formula & symmetry & system & method & result \\
\hline
NiPt3Pd2Au2 & Fmm2 & +2.25% biaxial strain in the (010) plane & EAM (force field) & strain-induced change in total energy 14.18 meV/atom; avg. in-plane stress (+ = tension) 6.325 GPa \\
GeSi3O8 & P-4 & +3% uniaxial strain along [100] & DFT-PBEsol & strain-induced change in total energy 1.956 meV/atom; applied uniaxial stress (σ > 0 for tension) 1.776 GPa \\
Sr$_{3}$VMnO$_{8}$ & No. 160 & biaxially strained by +3% in the (0001) plane, cell otherwise fixed & PET-OMat-S (machine-learned potential) & strain-induced change in total energy 11.79 meV/atom; avg. in-plane stress (+ = tension) 4.080 GPa \\
TiMo$_{2}$Si$_{2}$C$_{5}$ & No. 160 & +1.5% uniaxial strain parallel to [1$\bar{1}$00] & SevenNet-0 (machine-learned potential) & strain-induced change in total energy 1.242 meV/atom; applied uniaxial stress (σ > 0 for tension) 2.225 GPa \\
4H-SiC & - & ε = -3% along [0001], all other strain components zero & PET-MAD-S 1.6+D3(BJ) (machine-learned potential) & strain-induced change in total energy 15.43 meV/atom; applied uniaxial stress (σ > 0 for tension) -16.34 GPa \\
Hg$_{2}$AsF & No. 187 & (0001)-plane biaxial strain: +1.5% & PET-OMat-S (machine-learned potential) & strain-induced change in total energy 2.932 meV/atom; avg. in-plane stress (+ = tension) 1.276 GPa \\
ThCr2Si2-type BaRh$_{2}$As$_{2}$ & - & ε = +2% along [100], all other strain components zero & PET-MAD-S 1.6 (machine-learned potential) & strain-induced change in total energy 3.422 meV/atom; applied uniaxial stress (σ > 0 for tension) 2.573 GPa \\
Zn2Hg2S2TeSe & Pm & -1.5% biaxial strain in the (001) plane, other dimensions held & DFT-PBE & strain-induced change in total energy 4.672 meV/atom; avg. in-plane stress (+ = tension) -1.834 GPa \\
HfZrNbN$_{3}$ & No. 164 & ε = +2% along [11$\bar{2}$0], all other strain components zero & PET-OMAD-S (machine-learned potential) & strain-induced change in total energy 5.617 meV/atom; applied uniaxial stress (σ > 0 for tension) 7.873 GPa \\
TiMoSi4 & Amm2 & +1% biaxial strain in the (001) plane & PET-MAD-S 1.6 (machine-learned potential) & strain-induced change in total energy 2.672 meV/atom; avg. in-plane stress (+ = tension) 2.996 GPa \\
ordered AlP$_{0.5}$As$_{0.5}$ & No. 160 & (0001)-plane biaxial strain: +1.5% & DFT (LDA) & strain-induced change in total energy 5.223 meV/atom; avg. in-plane stress (+ = tension) 2.585 GPa \\
ScInYGaN$_{4}$ & No. 10 & +0.8% uniaxial strain parallel to [100] & PET-MAD-S 1.6 (machine-learned potential) & strain-induced change in total energy 0.664 meV/atom; applied uniaxial stress (σ > 0 for tension) 2.179 GPa \\
MgCdZn2O4 & Cm & +3% uniaxial strain along [010], other dimensions held & PW91 & strain-induced change in total energy 5.974 meV/atom; applied uniaxial stress (σ > 0 for tension) 4.644 GPa \\
Co$_{2}$Ag$_{3}$Cu & No. 10 & [100], [010] shear strain component = +1.5% & PET-OMat-S (machine-learned potential) & strain-induced change in total energy 0.409 meV/atom; shear stress τ 0.587 GPa \\
ordered Mg$_{0.5}$Zn$_{0.5}$O & No. 31 & +3% uniaxial strain parallel to [001] & rigid-ion Morse (force field) & strain-induced change in total energy 2.700 meV/atom; applied uniaxial stress (σ > 0 for tension) 2.690 GPa \\
HfFe$_{5}$Sn$_{2}$Ge$_{2}$ & No. 8 & (100)-plane biaxial strain: +2% & PET-OMat-S (machine-learned potential) & strain-induced change in total energy 8.161 meV/atom; avg. in-plane stress (+ = tension) 3.861 GPa \\